HSE gives an interstitial hydrogen atom neighboring scandium substituting for hafnium in HfO2 (Pca21) (charge -1, spin 1/2, about C1 symmetry, nucleus: O with 1 H at 1.03 Å, 1 Sc at 2.14 Å and 2 Hf at 2.18 to 2.30 Å, 1.03 Å from the atom with the most spin) (remark: this charge is never the stable one; the electron may be partly the host's own) a p-projected spin magnetization within the atom's PAW sphere of 0.071 electrons.